DFT results

With PBEsol with a finer k-mesh on r2SCAN+rVV10 geometries, we obtain for the Pt(111)/wz-AlN(0001)/Pt(111) heterostructure under short-circuit conditions (8 cation planes thick, fcc Pt strained to fit the film, abrupt single-domain model, with 1/3 H added for each outermost cation at its top interface, at the bottom electrode) (remark: the same calculation in r2SCAN+rVV10 missed its lab check; an electrode reconstructed; includes any change in the interface's bonding) a switching-induced shift of the electron injection barrier (P away from minus toward the electrode) of 0.00 eV.
Calculations on a shorted FeCAP made of (001)-oriented Pca21 HfO2 and W(110) electrodes (8 cation planes thick, bcc W strained to fit the film, abrupt single-domain model, polarization counted from cubic fluorite, with 1/2 O removed and 1/2 N added for each outermost cation at its top interface, at the top electrode) with RPBE on r2SCAN+rVV10 geometries (remark: the same calculation in r2SCAN+rVV10 missed its lab check; includes any change in the interface's bonding) yield a switching-induced shift of the electron injection barrier (P away from minus toward the electrode) of 0.37 eV.
With r2SCAN+rVV10, we obtain for the VN/o-ZrO2/VN stack in short circuit ((001)-oriented Pca2_1 film, V-terminated (111) electrodes) (8 cation layers, rock-salt VN strained to match the film, abrupt interfaces, single domain, polarization referenced to cubic fluorite) (remark: this method missed its lab check; the electrode is strained by up to 5.0%; includes any change in the interface's bonding) a switching-induced shift of the electron injection barrier (P away from minus toward the electrode) of -0.37 eV and an effective screening length of -0.028 Å.
With PBEsol with a finer k-mesh on r2SCAN+rVV10 geometries, we obtain for the Pt(111)/wz-Al0.67Sc0.33N(0001)/Pt(111) heterostructure under short-circuit conditions (8 cation planes thick, ordered alloy with zigzag chains of the rarer cation, fcc Pt strained to fit the film, abrupt single-domain model, with Ti in place of the metal of the electrode's first plane at its top interface, at the bottom electrode) (remark: the same calculation in r2SCAN+rVV10 missed its lab check; an electrode reconstructed; includes any change in the interface's bonding) a switching-induced shift of the electron injection barrier (P away from minus toward the electrode) of -0.55 eV.
With spin-polarized r2SCAN+rVV10 on geometries relaxed without spin, we obtain for the NbN/o-HfO2/NbN stack in short circuit ((001)-oriented Pca2_1 film, Nb-terminated (111) electrodes) (8 cation layers, rock-salt NbN strained to match the film, abrupt interfaces, single domain, polarization referenced to cubic fluorite) (remark: the same calculation in r2SCAN+rVV10 missed its lab check; includes any change in the interface's bonding) a switching-induced shift of the electron injection barrier (P away from minus toward the electrode) of -0.86 eV.
With PBEsol with a finer k-mesh on r2SCAN+rVV10 geometries, we obtain for a shorted capacitor of polar (Pca21) Hf0.5Zr0.5O2 (001) between Si-ended CoSi2(001) electrodes (8 cation planes thick, ordered alloy, fluorite-type CoSi2 strained to fit the film, abrupt single-domain model, polarization counted from cubic fluorite, with 1/2 O added and 1/2 H added for each outermost cation at its top interface, at the bottom electrode) (remark: the same calculation in r2SCAN+rVV10 missed its lab check; the electrode is strained by up to 5.1%; an electrode reconstructed; electrons in the film probably pin an interface's barrier; includes any change in the interface's bonding) a switching-induced shift of the electron injection barrier (P away from minus toward the electrode) of -0.25 eV.
With PBEsol with a finer k-mesh on r2SCAN+rVV10 geometries, we obtain for a shorted capacitor of polar (Pca21) Hf0.5Zr0.5O2 (001) between VN(110) electrodes (8 cation planes thick, ordered alloy, rock-salt VN strained to fit the film, single domain, polarization counted from cubic fluorite) (remark: the same calculation in r2SCAN+rVV10 missed its lab check; the electrode is strained by up to 6.4%; an electrode reconstructed; an interface reacted; includes any change in the interface's bonding) a switching-induced shift of the electron injection barrier (P away from minus toward the electrode) of 0.10 eV.
Calculations on the TaN/o-Hf0.5Zr0.5O2/TaN stack in short circuit ((001)-oriented Pca2_1 film, Ta-terminated (111) electrodes) (8 cation planes thick, ordered alloy, rock-salt TaN strained to fit the film, abrupt single-domain model, polarization counted from cubic fluorite, with 1/2 N added for each outermost cation at its top interface, at the top electrode) with spin-polarized r2SCAN+rVV10 on geometries relaxed without spin (remark: the same calculation in r2SCAN+rVV10 missed its lab check; an electrode reconstructed; includes any change in the interface's bonding) yield a switching-induced shift of the electron injection barrier (P away from minus toward the electrode) of 0.06 eV.